Calculations on BeCd4S5 [R3m] with PBEsol yield an E_form of -0.62 eV atom⁻¹.
Calculations on Co2WZn [#123] with HSE06 (remark: doubtful: it includes the strain energy of another functional's geometry) yield an E_form of 0.39 eV atom⁻¹.
Measurements on Ni3S4 (Fd-3m) find a formation enthalpy of -301.2 kJ/mol, or -0.446 eV/atom (298 K). With vdW-DF2, we obtain for trinickel tetrasulfide (Ni3S4) [#166] an E_form of -0.34 eV atom⁻¹.
Calculations on BaBiCaO6Sn [#216] with PBEsol yield an E_form of -1.92 eV atom⁻¹.